Formula & Space group & Method & Result \\
\hline
ferric niobate & I$\bar{4}$m2 & r2SCAN+U & nearest-neighbour bond length d(Nb–O) 1.97 Å; nearest-neighbour bond length d(Fe–O) 1.99 Å \\
lanthanum monosilicide & Cmcm & DFT (r2SCAN) & first-neighbor distance r(Si–Si) 2.50 Å; nearest-neighbour bond length d(La–Si) 3.16 Å \\
LiMn$_2$SbO$_6$ & R3 & r2SCAN+U & ⟨V$_{Bader}$⟩(Li) 3.3 Å3; ⟨V$_{Bader}$⟩(Mn) 8.3 Å3; ⟨V$_{Bader}$⟩(Sb) 9.0 Å3; ⟨V$_{Bader}$⟩(O) 13.2 Å3 \\
NaLiAlTi(PO$_4$)$_3$ & C2 & DFT (r2SCAN) & V$_{zz}$(Ti) 0.69 ×10²¹ V/m²; EFG asymmetry (Ti) 0.76; modulus of the titanium nuclear quadrupole coupling e²Qq/h 4.10 MHz; highest zero-field quadrupole resonance frequency of the Ti nuclei 0.826 MHz \\